First-principles data

[PBEsol + Landauer transport] Ta solutes at the symmetric Σ3 (111)[1-10] tilt boundary in bcc W, substitutional (W replaced), solute loading 5.75 atoms per nm² (remark: the same calculation in r2SCAN missed its lab check on pure metals' clean boundaries; the functionals differ widely on the added resistance; may not be converged): change in specific resistance relative to the clean grain boundary = 0.040 fΩ m², specific resistance = 1.46 fΩ m², mean reflection coefficient for electrons = 57.5 %, ballistic Landauer conductance per unit area = 0.3951 ×10¹⁵ S/m²
[r2SCAN+rVV10] MFM capacitor at V = 0 (film: Pca21 Hf0.5Zr0.5O2 (001), both electrodes: W (110)), 8 cation planes thick, ordered alloy, bcc W strained to fit the film, abrupt single-domain model, polarization counted from cubic fluorite, with Hf in place of all the outermost cations at its top interface, polarized away from the top interface (remark: not checked against measurements): P_⊥ (E = 0, mid-film structure, vs. cubic fluorite) = 59.1 μC/cm², electric displacement D at the film center = 60.6 μC/cm², mid-film strain along the film normal, referenced to bulk with identical in-plane lattice constants = -0.3 %, average out-of-plane polar displacement of cations relative to anions in the bulk = 0.29 Å
[r2SCAN meta-GGA] the (30-31)[1-210] symmetric tilt grain boundary in hcp Hf: largest cavity radius, center to nearest nucleus = 2.44 Å
[r2SCAN+rVV10 + transition-state theory with a kT/h prefactor] near-interface Si dangling bond with two Si and one Ge back-bonds at SiO2 on Si-strained Si0.5Ge0.5(001), 0.8 Å into the Si0.5Ge0.5 from interface 2, total charge 0, reaction: Si-H + H′2 → Si-H′ + HH′ (remark: one path at one site in one model; the same calculation in HSE06 missed its lab check): base-10 logarithm of the zero-point-corrected forward rate in s⁻¹ at 125 °C = -16.2, base-10 logarithm of the zero-point-corrected forward rate in s⁻¹ at 400 °C = -4.1, log10 of the ZPE-corrected reverse rate constant in s⁻¹ at 125 °C = -11.1, log10 of the ZPE-corrected reverse rate constant in s⁻¹ at 400 °C = -1.0
[r2SCAN meta-GGA] Pt segregated at the Σ5 (210)[001] symmetric tilt grain boundary in bcc Mo, solute on the Mo site 0.3 Å away from the interface plane, boundary area of 0.89 nm² per solute atom (remark: this method missed its lab check): energy change on moving the solute from a substitutional site in bulk Mo to the segregation site = -1.20 eV
[PBE0-D4//rev-vdW-DF2] gaseous Ga2(C6H12NO)2(Me)4 in the saturated vapor over solid Ga2(C6H12NO)2(Me)4 (C6H12NO has SMILES CC([O-])=NC(C)(C)C), molecular crystal, space group P-1, hypothetical packing copied from the Al analogue (remark: the same calculation in rev-vdW-DF2 missed its lab check on differences between like compounds; melting and decomposition are ignored; this method overstates metal-organics' vapor pressures, on average over tenfold; a free molecule has an imaginary mode): amount fraction at the temperature at which the equilibrium vapour pressure is 1 Torr = 0.0011
[rev-vdW-DF2] uncovered (110) surface of GeO2 with the rutile structure, ordered monolayer of the carboxylic acid C19H38O2 (R-COOH → RCOO* + H*, R = octadecyl, H* on a surface anion), coverage 2.8 molecules nm⁻², 1 per surface cell (remark: sensitive to the slab's thickness): n(gauche) for the tail bonds = 0 per cell, ⟨N_bonds⟩ (molecule–surface) = 2 per molecule, mean O_ads–Ge_surf bond length = 2.01 Å
[RPBE on r2SCAN+rVV10 geometries] ferroelectric Pca2_1 Hf0.5Zr0.5O2(001) film sandwiched between Ta-terminated TaN(111) electrodes under short-circuit conditions, abrupt-interface monodomain model, ordered alloy 8 cation planes thick, TaN (rock salt) epitaxially strained to the film, P vs. cubic fluorite, added H coverage of 1/2 per outermost cation at the upper interface, P toward the lower interface (remark: not checked against measurements; an electrode reconstructed in the reference capacitor; includes any change in the interface's reconstruction): interface hydrogenation energy with respect to the stoichiometric interface and H2 at 0 K, with no corrections applied = -0.24 eV per H added